ZrSiO4(101) covered by Cr(110)
functional: r2SCAN+rVV10
remark: this method failed a lab check: a work of adhesion's change between two substrates
interfacial cleavage energy: 1.47 J/m2
work of adhesion (capped at twice the metal surface energy): 1.47 J/m2
wetting angle θ: 122 °

P-6m2 InSe(0001) on P-31m CaSb2O6(10-11)
functional: r2SCAN+rVV10
work of separation (WoS): 0.29 J/m2
shortest film–substrate distance: 2.82 Å
interface dipole (ID): -0.50 eV

Al(100) (Fm-3m)/IrO2(110) (P42/mnm) interface
functional: r2SCAN+rVV10
work of separation (WoS): 3.77 J/m2
shortest film–substrate distance: 1.78 Å
work function difference (Al minus IrO2): -1.63 eV

PtO2(010) (Pnnm)/GaP(110) (F-43m) interface
functional: r2SCAN+rVV10
work of separation (WoS): 2.03 J/m2
shortest film–substrate distance: 1.64 Å
interface dipole (ID): 2.27 eV

F-43m BN(110) on P42/m PdS(101)
functional: r2SCAN+rVV10
work of separation (WoS): 1.02 J/m2
shortest film–substrate distance: 1.97 Å
interface dipole (ID): 0.51 eV

I41/a SrWO4(001) on Cmcm Gd3NbO7(010)
functional: r2SCAN+rVV10
work of separation (WoS): 0.85 J/m2
shortest film–substrate distance: 2.35 Å
interface dipole (ID): -0.44 eV

NiGe(210) covered by Nb(110)
functional: r2SCAN+rVV10
remark: this method failed its lab check
interfacial cleavage energy: 3.43 J/m2
work of adhesion (capped at twice the metal surface energy): 3.43 J/m2
wetting angle θ: 67 °

Pnma Cs2S(100) on Fm-3m Mg2Sn(110)
functional: r2SCAN+rVV10
work of separation (WoS): 0.18 J/m2
shortest film–substrate distance: 3.86 Å
interface dipole (ID): -1.24 eV

Ba3As2O8(01-12) (R-3m)/CaCN2(11-20) (R-3m) interface
functional: r2SCAN+rVV10
work of separation (WoS): 1.15 J/m2
shortest film–substrate distance: 2.22 Å
interface dipole (ID): -0.19 eV

Ni(001) on MoN-ended MoN(11−20) (δ-MoN structure)
functional: r2SCAN+rVV10
interfacial cleavage energy: 3.82 J/m2
work of adhesion (capped at twice the metal surface energy): 3.82 J/m2
wetting angle θ: 72 °
film–substrate separation: 1.75 Å

I41md NbP(103) on Pnma Sb2S3(101)
functional: r2SCAN+rVV10
remark: this method failed a lab check: work of separation
work of separation (WoS): 0.72 J/m2

Ni3S2(10-11) (R32)/PdS(001) (P42/m) interface
functional: r2SCAN+rVV10
remark: this method failed a lab check: work of separation
work of separation (WoS): 1.24 J/m2

La2O3(01-11) (P-3m1)/YCuO2(10-10) (P63/mmc) interface
functional: r2SCAN+rVV10
work of separation (WoS): 1.09 J/m2
shortest film–substrate distance: 2.21 Å
interface dipole (ID): -0.60 eV

NbTe4(100) (P4/mcc)/AgScO2(11-20) (R-3m) interface
functional: r2SCAN+rVV10
remark: this method failed a lab check: work of separation
work of separation (WoS): 0.60 J/m2

Ti5Se4(100) (I4/m)/RuSi(110) (P213) interface
functional: r2SCAN+rVV10
remark: this method failed a lab check: work of separation
work of separation (WoS): 1.50 J/m2

CoAl(110) on VSi-ended V3Si(001) (A15 structure)
functional: r2SCAN+rVV10
interfacial cleavage energy: 4.32 J/m2
work of adhesion (capped at twice the metal surface energy): 4.32 J/m2
wetting angle θ: 52 °
film–substrate separation: 2.02 Å

Ti5Si3(0001) (P63/mcm)/Bi4Se3(0001) (R-3m) interface
functional: r2SCAN+rVV10
work of separation (WoS): 2.28 J/m2
shortest film–substrate distance: 2.53 Å
work function difference (Ti5Si3 minus Bi4Se3): -2.07 eV

P42/mnm MoO2(100) on R-3m Bi(01-12)
functional: r2SCAN+rVV10
work of separation (WoS): 0.49 J/m2
shortest film–substrate distance: 2.76 Å
work function difference (MoO2 minus Bi): 2.02 eV

R-3m Ba3V2O8(0001) on P-3m1 CaI2(0001)
functional: r2SCAN+rVV10
work of separation (WoS): 0.19 J/m2
shortest film–substrate distance: 3.67 Å
interface dipole (ID): -0.10 eV

Cu(001) on TaC(001) (rock salt structure)
functional: r2SCAN+rVV10
interfacial cleavage energy: 2.53 J/m2
work of adhesion (capped at twice the metal surface energy): 2.53 J/m2
wetting angle θ: 75 °
film–substrate separation: 2.28 Å

R-3m LiPb(11-20) on P-3m1 BaMg2As2(0001)
functional: r2SCAN+rVV10
remark: this method failed a lab check: work of separation
work of separation (WoS): 0.70 J/m2

ZnSnSb2(101) (I-42d)/Cu3AsS4(010) (Pmn21) interface
functional: r2SCAN+rVV10
work of separation (WoS): 0.64 J/m2
shortest film–substrate distance: 2.46 Å
interface dipole (ID): -0.42 eV

Ta-terminated Ta2N(10−11) covered by Pd(111)
functional: r2SCAN+rVV10
remark: this method failed its lab check
interfacial cleavage energy: 5.27 J/m2
work of adhesion (capped at twice the metal surface energy): 3.78 J/m2
wetting angle θ: 0 °

Ni3Si(110) (Pm-3m)/CuInTe2(110) (I-42d) interface
functional: r2SCAN+rVV10
remark: this method failed a lab check: work of separation
work of separation (WoS): 2.30 J/m2